formula & space group & system & method & remark & result & expt. \\
\hline
β-Sn3N4 & P63/m & (0001) surface, 8.6 Å film & DFT (PBEsol) & - & electron affinity χ 5.74 eV & - \\
Co (110) & Fm-3m & t$_{film}$ = 7.5 Å & DFT (PBE) & - & specific surface energy 2.43 J m-2 & Co (Fm-3m): mean surface energy 1.95 J/m² (solid at melting point) \\
AlGa$_3$As$_4$ & Pm & - & DFT (PBEsol) & - & theoretical VBM–CBM gap 0.60 eV & Ga0.75Al0.25As (alloy, F-43m): band gap 1.81 eV (film, 300 K, direct, reflectivity) \\
body-centered cubic Mo (111) & - & t$_{film}$ = 8.1 Å & DFT (PBE) & - & DOS near E$_F$ (about ±0.2 eV) 0.725 states/eV per atom & - \\
IrPtSi2 & P21/m & neutral Si-on-Ir antisite, 32-atom cell & DFT (PBEsol) & - & DOS near E$_F$ (about ±0.4 eV) 0.182 states/eV per atom & - \\
TiNbAl6 & Cmmm & Sn substituting for Al (site 2 of 3), 2.78% Sn & DFT (PBE) & - & cell parameter a 5.464 Å; lattice parameter b 8.655 Å; lattice parameter c 5.457 Å; avg. dopant–NN distance (12 neighbors) 2.902 Å; relative change in mean atomic volume 0.863 % & - \\
RhAsSe$_3$ & C2/m & - & DFT-LDA & - & cell volume per atom 22.0 Å³/atom & - \\
SnO$_2$ & P3$_2$21 & - & HSE06@PBE & - & theoretical lowest direct band-gap energy E$_{dir}$ 3.402 eV & SnO2 (tetragonal, P42/mnm): band gap 3.6 eV \\
Pb$_2$SSe (11-20) & R3m & t$_{film}$ = 4.2 Å & DFT-LDA & - & electron affinity χ 3.47 eV & - \\
ZnPtZr$_4$ & - & (100)-oriented film, film thickness ca. 11 Å, Miller indices {001} in the underlying tetragonal lattice, Ti substitution at the outermost Zr positions & DFT (PBEsol) & - & magnetic moment per atom 0.14 μ_B/atom & - \\
CuRuTi$_2$ (110) & P4/mmm & t$_{film}$ = 8.6 Å & DFT (PBEsol) & - & work function φ 4.37 eV & - \\
Al$_6$InP$_7$ & Cm & neutral missing Al atom (site 3 of 6), 42 atoms/cell & DFT (PBEsol) & - & average nearest-neighbor outward relaxation at the defect site -0.114 Å; max. displacement of host atoms 0.127 Å & - \\
Al$_3$As$_2$Sb & Imm2 & - & TPSS & doubtful: it includes the strain energy of another functional's geometry & heat of formation -0.35 eV per atom & - \\
Cd$_2$MgK$_3$F$_9$ & P-3m1 & - & PET-MAD-S 1.6 (machine-learned potential) & - & cell volume per atom 15.2 Å³/atom & - \\
ZrPtSi & Pnma & (010) surface, 5.9 Å film & SCAN & - & work function φ 4.55 eV & - \\
MoP & P3m1 & neutral P-on-Mo antisite, 36 atoms/cell & PW91 & - & DOS near E$_F$ (about ±0.4 eV) 0.423 states/eV per atom & - \\